First-principles data

SCAN predicts that Y2C3N6 [C2/m] (-1.2% biaxial strain in the (001) plane) (remark: doubtful) has a hole conductivity effective mass (directional harmonic mean) of 1.569 m₀.
rev-vdW-DF2 gives ZrMo2O8 [P-3m1] (+2% uniaxial strain along [11-20]) a unit-cell parameter a of 5.784 Å, a c of 5.561 Å, a D_calc of 4.130 g/cm³, an average distance from each atom to its closest neighbor of 1.799 Å, a shortest Mo–X distance (X in the first shell) of 1.726 Å and a maximum distance from Mo to its first-shell neighbors of 1.804 Å. In experiments on unstrained ZrMo2O8 (monoclinic, C2/c), the density is 4.771 g/cm³ (powder, X-ray density, X-ray diffraction).